DFT results

formula & symmetry & method & Hf RMS displacement per axis at 0 K [angstrom] & S RMS displacement per axis at 0 K [angstrom] \\
\hline
Hf$_{2}$S & P6$_{3}$/mmc, #194 & r2SCAN & 0.029 & 0.044 \\